Computed values

1. PbPdLa (space group P-62m, hexagonal): DFT-r2SCAN ρ$_{ph}$(300 K) along the best-conducting direction (r2SCAN) 38.71 micro-ohm cm
2. Na2O (space group Fm-3m): DFT-r2SCAN crystal density 2.48 g/cm³, signed distance to the hull of all other phases (positive above) -383 meV per atom, cohesive energy per atom 3.02 eV per atom [lab value: density 2.39 g/cm³ (fluorite, X-ray), cohesive energy 879.04 kJ/mol, or 3.0369 eV per atom (atomization enthalpy from thermochemical formation enthalpies)]
3. RbNaI2 (space group R-3m), temperature: 200: Boltzmann equation in PET-MAD, on a structure that the potential relaxed and DFT didn't mean phonon thermal conductivity κ$_{ph}$ at 200 K from the Peierls-Boltzmann equation with a learned interatomic potential 0.95 W m-1 K-1, κ$_L$ along the highest-κ$_L$ direction (BTE, MLIP, 200 K) 1.39 W m-1 K-1, min. principal κ$_L$ (200 K, BTE, MLIP) 0.73 W m-1 K-1, MLIP-based Boltzmann-transport lattice thermal conductivity anisotropy (highest/lowest direction) at 200 K 1.91, κ$_L$,avg (200 K, isotopically pure, BTE, MLIP) 0.95 W m-1 K-1, phonon ⟨Γ/ω⟩ at 200 K (MLIP, BTE) 6.7 %
4. LiWO3 (space group R3c): a learned potential, which relaxed it where DFT didn't MLIP-relaxed volume 10.23 Å³/atom, E$_{form}$ (relaxed and evaluated with an ML potential) -2.242 eV per atom, ML-predicted energy above hull at the ML-relaxed geometry 64 meV per atom
5. CsLaW2O8 (space group R-3): DFT-r2SCAN crystal density 5.32 g/cm³, signed distance to the hull of all other phases (positive above) 61 meV per atom, cohesive energy per atom 6.31 eV per atom
6. ReTaP$_2$ (space group P-6m2, hexagonal): DFT-r2SCAN enthalpy of formation -0.56 eV per atom
7. ThCr2Si2-type Co$_2$SrP$_2$ (space group I4/mmm, tetragonal): r2SCAN+rVV10 enthalpy of formation -0.85 eV per atom
8. ZrHfS (space group P-3m1, trigonal): DFT-r2SCAN total magnetic moment per atom 0.00 μ_B/atom